| Crystal | Symmetry | Functional | Result |
|---|---|---|---|
| Rb3MnF7 | P4/mbm | r2SCAN with spin–orbit coupling | μ$_{orb}$ of Mn (spins ∥ c) -0.015 μB |
| Ca$_3$N$_2$ | R$\bar{3}$c, no. 167 | HSE06 with spin–orbit coupling | Seebeck coefficient S (undoped, DOS scattering, 900 K) -893 μV/K |
| YAl7N8 | Cm | r2SCAN meta-GGA | largest linear electro-optic coefficient 1.21 pm/V; maximum electro-optic figure of merit n³r 12.4 pm/V; maximum n³r/ε with ε along the applied field 1.22 pm/V |
| I4mm BaSrTi2O6(110) [perovskite (100)] on Cmc21 Rb2Se3(010) | - | r2SCAN+rVV10 | interfacial dipole 1.96 eV |